When InSbS2 (P4/mmm) is calculated with r²SCAN (remark: doubtful: the k-mesh, or the interpolation on it, may be too coarse), the Hill shear modulus is 18.63 GPa, the E_VRH is 50.89 GPa, the elastic stiffness coefficient c11 is 77.43 GPa, the elastic stiffness coefficient c13 is 49.17 GPa and the elastic stiffness coefficient c33 is 128.9 GPa.
When ordered Cd0.6Hg0.4Se0.8Te0.2 (R3m, no. 160) is calculated with Stillinger-Weber (force field), the Hill shear modulus is 22.73 GPa, the E_VRH is 59.14 GPa, the elastic stiffness coefficient c11 is 81.34 GPa, the elastic stiffness coefficient c12 is 34.11 GPa, the elastic stiffness coefficient c13 is 32.01 GPa and the elastic stiffness coefficient c33 is 87.00 GPa.
We ran PET-OMat-S (machine-learned potential) on TaIrCoZn (F-43m) and found that its Hill shear modulus is 68.75 GPa, its E_VRH is 186.2 GPa, its elastic stiffness coefficient c11 is 257.9 GPa, its elastic stiffness coefficient c12 is 191.0 GPa, its elastic stiffness coefficient c44 is 110.9 GPa and its ν_VRH is 0.354.
We ran SevenNet-l3i5 (machine-learned potential) on L12 MnPt3 (Pm-3m) and found that its Hill shear modulus is 83.71 GPa, its E_VRH is 222.6 GPa, its elastic stiffness coefficient c11 is 293.2 GPa, its elastic stiffness coefficient c12 is 180.0 GPa, its elastic stiffness coefficient c44 is 108.8 GPa and its ν_VRH is 0.330.
We ran PET-OMat-S (machine-learned potential) on ordered LaRuSn0.5Si0.5 (P4mm, no. 99) and found that its Hill shear modulus is 26.54 GPa, its E_VRH is 69.67 GPa, its elastic stiffness coefficient c11 is 143.6 GPa, its elastic stiffness coefficient c12 is 60.06 GPa, its elastic stiffness coefficient c13 is 31.85 GPa and its elastic stiffness coefficient c33 is 70.23 GPa.
When Mn2IrCo2PdGa2 (Fmm2, no. 42) is calculated with MACE-MPA-0 (machine-learned potential), the Hill shear modulus is 62.00 GPa, the E_VRH is 167.0 GPa, the highest Γ-point phonon frequency of the simulation cell is 260.6 cm^-1, the energy difference ΔE with respect to the P-4m2 ordered configuration is 33.19 meV per atom, the ν_VRH is 0.347 and the v_L (polycrystal) is 5.058 km/s.
When ordered HgSe0.75Te0.25 (R3m, no. 160) is calculated with PET-MAD-S 1.6 (machine-learned potential), the Hill shear modulus is 12.80 GPa, the E_VRH is 34.97 GPa, the elastic stiffness coefficient c11 is 65.53 GPa, the elastic stiffness coefficient c12 is 34.78 GPa, the elastic stiffness coefficient c13 is 30.03 GPa and the elastic stiffness coefficient c33 is 71.55 GPa.
We ran PET-MAD-S 1.6 (machine-learned potential) on CdZrN2 (I41/amd, no. 141) (at the lattice parameters of MgZrN2) and found that its Hill shear modulus is 117.9 GPa, its E_VRH is 310.6 GPa, its elastic stiffness coefficient c11 is 544.1 GPa, its elastic stiffness coefficient c12 is 188.9 GPa, its elastic stiffness coefficient c13 is 178.9 GPa and its elastic stiffness coefficient c33 is 396.7 GPa.
When Hg2Zn3Se3Te2 (R3m) is calculated with Stillinger-Weber (force field), the Hill shear modulus is 21.10 GPa, the E_VRH is 56.53 GPa, the elastic stiffness coefficient c11 is 92.63 GPa, the elastic stiffness coefficient c12 is 46.53 GPa, the elastic stiffness coefficient c13 is 40.80 GPa and the elastic stiffness coefficient c33 is 87.85 GPa.
We ran PET-MAD-S 1.6 (machine-learned potential) on In5GaAlAs7 (R3m) and found that its Hill shear modulus is 29.01 GPa, its E_VRH is 76.18 GPa, its elastic stiffness coefficient c11 is 101.7 GPa, its elastic stiffness coefficient c12 is 50.14 GPa, its elastic stiffness coefficient c13 is 50.71 GPa and its elastic stiffness coefficient c33 is 105.1 GPa.
When CaLaAgSSe2 (Cmcm, no. 63) is calculated with PET-MAD-S 1.6 (machine-learned potential), the Hill shear modulus is 14.36 GPa, the E_VRH is 39.33 GPa, the ν_VRH is 0.370, the v_L (polycrystal) is 3.651 km/s, the aggregate shear-wave velocity V_S is 1.659 km/s and the Debye temperature Θ_D from the average sound velocity is 189.7 K.
When LaCoSn (P4/nmm, no. 129) is calculated with r²SCAN (remark: doubtful), the Hill shear modulus is 33.90 GPa, the E_VRH is 85.33 GPa, the elastic stiffness coefficient c11 is 126.1 GPa, the elastic stiffness coefficient c12 is 32.68 GPa, the elastic stiffness coefficient c13 is 27.60 GPa and the elastic stiffness coefficient c33 is 105.0 GPa.
We ran BLYP on Ir7In (Fm-3m, no. 225) and found that its Hill shear modulus is 127.2 GPa, its E_VRH is 327.7 GPa, its elastic stiffness coefficient c11 is 379.4 GPa, its elastic stiffness coefficient c12 is 196.1 GPa, its elastic stiffness coefficient c44 is 158.5 GPa and its ν_VRH is 0.288.
When ZrMnGaC (P-6m2, no. 187) is calculated with MACE-MPA-0 (machine-learned potential), the Hill shear modulus is 55.16 GPa, the E_VRH is 140.8 GPa, the elastic stiffness coefficient c11 is 169.1 GPa, the elastic stiffness coefficient c12 is 62.02 GPa, the elastic stiffness coefficient c13 is 85.62 GPa and the elastic stiffness coefficient c33 is 139.6 GPa.
We ran PET-OMAD-S (machine-learned potential) on KLiTlSb (R3m, no. 160) and found that its Hill shear modulus is 10.33 GPa, its E_VRH is 26.19 GPa, its elastic stiffness coefficient c11 is 40.49 GPa, its elastic stiffness coefficient c12 is 14.36 GPa, its elastic stiffness coefficient c13 is 9.20 GPa and its elastic stiffness coefficient c33 is 27.25 GPa.
We ran SevenNet-l3i5 (machine-learned potential) on ScNiGa (P-62m, no. 189) and found that its Hill shear modulus is 19.10 GPa, its E_VRH is 54.03 GPa, its elastic stiffness coefficient c11 is 130.0 GPa, its elastic stiffness coefficient c12 is 91.03 GPa, its elastic stiffness coefficient c13 is 99.64 GPa and its elastic stiffness coefficient c33 is 107.4 GPa.
When NaAuSe (P63/mmc, no. 194) is calculated with PET-MAD-S 1.6 (machine-learned potential), the Hill shear modulus is 12.05 GPa, the E_VRH is 32.92 GPa, the elastic stiffness coefficient c11 is 101.4 GPa, the elastic stiffness coefficient c12 is 78.46 GPa, the elastic stiffness coefficient c13 is 14.31 GPa and the elastic stiffness coefficient c33 is 36.56 GPa.
When rock-salt neptunium monophosphide is calculated with SevenNet-0 (machine-learned potential), the Hill shear modulus is 37.80 GPa, the E_VRH is 96.37 GPa, the elastic stiffness coefficient c11 is 170.5 GPa, the elastic stiffness coefficient c12 is 21.77 GPa, the elastic stiffness coefficient c44 is 23.16 GPa and the ν_VRH is 0.275.
We ran MACE-MPA-0 (machine-learned potential) on V3WNi3Si5 (R3m) and found that its Hill shear modulus is 39.10 GPa, its E_VRH is 107.8 GPa, its elastic stiffness coefficient c11 is 164.6 GPa, its elastic stiffness coefficient c12 is 121.8 GPa, its elastic stiffness coefficient c13 is 135.9 GPa and its elastic stiffness coefficient c33 is 255.1 GPa.
We ran HSE on MnGa2S2Se2 (P1) and found that its Hill shear modulus is 21.87 GPa, its E_VRH is 55.31 GPa, its highest spin magnetic moment among all atomic sites is 4.489 μB, its ν_VRH is 0.264, its v_L (polycrystal) is 4.068 km/s and its aggregate shear-wave velocity V_S is 2.303 km/s.
When SnPtS4 (Imma, no. 74) is calculated with PET-OMat-S (machine-learned potential), the Hill shear modulus is 28.77 GPa, the E_VRH is 70.84 GPa, the ν_VRH is 0.231, the v_L (polycrystal) is 3.929 km/s, the aggregate shear-wave velocity V_S is 2.324 km/s and the Debye temperature Θ_D from the average sound velocity is 269.7 K.
We ran PET-OMat-S (machine-learned potential) on Pd3Au2In2 (C2/m, no. 12) and found that its Hill shear modulus is 25.81 GPa, its E_VRH is 72.37 GPa, its ν_VRH is 0.402, its v_L (polycrystal) is 3.520 km/s, its aggregate shear-wave velocity V_S is 1.426 km/s and its Debye temperature Θ_D from the average sound velocity is 184.7 K.
We ran PET-MAD-S 1.6 (machine-learned potential) on KTcCl6 (R-3m, no. 166) and found that its Hill shear modulus is 5.99 GPa, its E_VRH is 16.24 GPa, its elastic stiffness coefficient c11 is 23.75 GPa, its elastic stiffness coefficient c12 is 17.74 GPa, its elastic stiffness coefficient c13 is 11.79 GPa and its elastic stiffness coefficient c33 is 39.23 GPa.
When Ag3POTe3 (Cm) is calculated with MACE-MPA-0 (machine-learned potential), the Hill shear modulus is 8.65 GPa, the E_VRH is 23.38 GPa, the ν_VRH is 0.351, the v_L (polycrystal) is 2.578 km/s, the aggregate shear-wave velocity V_S is 1.236 km/s and the Debye temperature Θ_D from the average sound velocity is 136.9 K.
We ran PET-OMAD-S (machine-learned potential) on HgBe4S2Te3 (R3m) and found that its Hill shear modulus is 29.01 GPa, its E_VRH is 75.27 GPa, its elastic stiffness coefficient c11 is 94.92 GPa, its elastic stiffness coefficient c12 is 35.58 GPa, its elastic stiffness coefficient c13 is 42.58 GPa and its elastic stiffness coefficient c33 is 136.6 GPa.
When Ca2Ti2O5 (P4/mmm, no. 123) (at the lattice parameters of Sr2Ti2O5) is calculated with SevenNet-l3i5 (machine-learned potential), the Hill shear modulus is 46.82 GPa, the E_VRH is 119.1 GPa, the elastic stiffness coefficient c11 is 208.0 GPa, the elastic stiffness coefficient c12 is 131.6 GPa, the elastic stiffness coefficient c13 is 29.61 GPa and the elastic stiffness coefficient c33 is 96.06 GPa.
We ran MACE-MPA-0 (machine-learned potential) on ZrTiMn2Co2 (C2221) and found that its Hill shear modulus is 50.85 GPa, its E_VRH is 134.4 GPa, its highest Γ-point phonon frequency of the simulation cell is 305.7 cm^-1, its energy difference ΔE with respect to the P-4m2 ordered configuration is -7.907 meV per atom, its ν_VRH is 0.322 and its v_L (polycrystal) is 5.042 km/s.
When Ba4Al6O12Te (I-43m, no. 217) is calculated with MACE-MPA-0 (machine-learned potential), the Hill shear modulus is 39.56 GPa, the E_VRH is 102.3 GPa, the elastic stiffness coefficient c11 is 121.9 GPa, the elastic stiffness coefficient c12 is 62.30 GPa, the elastic stiffness coefficient c44 is 47.80 GPa and the ν_VRH is 0.293.
We ran MACE-MPA-0 (machine-learned potential) on Ti5Au7 (C2/m, no. 12) and found that its Hill shear modulus is 41.34 GPa, its E_VRH is 113.1 GPa, its ν_VRH is 0.367, its v_L (polycrystal) is 3.883 km/s, its aggregate shear-wave velocity V_S is 1.778 km/s and its Debye temperature Θ_D from the average sound velocity is 231.4 K.
When Na3BrI2 (Imm2) is calculated with GGA-PBEsol, the Hill shear modulus is 1.39 GPa, the E_VRH is 4.00 GPa, the ν_VRH is 0.445, the v_L (polycrystal) is 2.266 km/s and the aggregate shear-wave velocity V_S is 0.712 km/s.
We ran MACE-MPA-0 (machine-learned potential) on ordered Hg0.4Zn0.6Se0.8Te0.2 (Imm2, no. 44) and found that its Hill shear modulus is 17.79 GPa, its E_VRH is 47.35 GPa, its ν_VRH is 0.331, its v_L (polycrystal) is 3.350 km/s, its aggregate shear-wave velocity V_S is 1.685 km/s and its Debye temperature Θ_D from the average sound velocity is 186.2 K.
When MgYCu2 (P63/mmc, no. 194) is calculated with SevenNet-0 (machine-learned potential), the Hill shear modulus is 27.08 GPa, the E_VRH is 72.53 GPa, the elastic stiffness coefficient c11 is 99.90 GPa, the elastic stiffness coefficient c12 is 54.87 GPa, the elastic stiffness coefficient c13 is 60.61 GPa and the elastic stiffness coefficient c33 is 134.1 GPa.